| formula | space group | theory | remark | energy of mixing from Mn2Ge and Mn2Ga in the I4/mmm structure [meV/atom] |
|---|---|---|---|---|
| Mn8GaGe3 | Amm2 | HISS | doubtful: it includes the strain energy of another functional's geometry | -19.97 |